dhcp aluminum (under biaxial strain of +0.75% in the (0001) plane) was studied in LDA, where its lowest optical phonon at the zone centre (negative if imaginary) equals 82.57 cm⁻¹.
Ta2NbSiC4 in P3m1, #156 was studied in GGA-PBEsol, where its lowest optical phonon at the zone centre (negative if imaginary) equals 66.54 cm⁻¹.
Within optB88-vdW, Pd2CuSn in P4/mmm (at 6 GPa) is found to have a lowest optical phonon at the zone centre (negative if imaginary) of 89.12 cm⁻¹.
Within PET-MAD-S 1.6 (machine-learned potential), IrAsTe in Pca21 is found to have a lowest optical phonon at the zone centre (negative if imaginary) of 96.39 cm⁻¹.
Within MACE-MPA-0 (machine-learned potential), La2CuIrAs2O2 in P-4m2, #115 is found to have a lowest optical phonon at the zone centre (negative if imaginary) of 29.84 cm⁻¹.
Ti6SnBi2 in P-62m, #189 was studied in GGA-PBEsol, where its lowest optical phonon at the zone centre (negative if imaginary) equals 56.45 cm⁻¹.
Within MACE-MPA-0 (machine-learned potential), Ba4Zn2Al in R-3m, #166 is found to have a lowest optical phonon at the zone centre (negative if imaginary) of 44.88 cm⁻¹.
CaRuAs in P4/nmm, #129 was studied in HSE06+D3(BJ), where its lowest optical phonon at the zone centre (negative if imaginary) equals 150.8 cm⁻¹.